Computed values

1. wurtzite ZnO (P6₃mc), Cu–Na complex (Cu_Zn–Na_Zn), spin-1/2 center with charge -1, near-Cs symmetry: DD-PBE0 on HSE06 geometries combined contribution of all copper atoms to the net spin magnetisation 0.77 electrons, combined contribution of all sodium atoms to the net spin magnetisation 0.00 electrons, combined contribution of all oxygen atoms to the net spin magnetisation 0.22 electrons, combined contribution of all zinc atoms to the net spin magnetisation 0.01 electrons
2. hexagonal La₂O₃ (P-3m1), Cu-for-La substitution (Cu_La), spin-1/2 center with charge +1 and roughly C1 symmetry: hybrid DFT (HSE06) (remark: a lower, rearranged state exists) combined contribution of all copper atoms to the net spin magnetisation 0.00 electrons, combined contribution of all lanthanum atoms to the net spin magnetisation -0.01 electrons, combined contribution of all oxygen atoms to the net spin magnetisation 1.01 electrons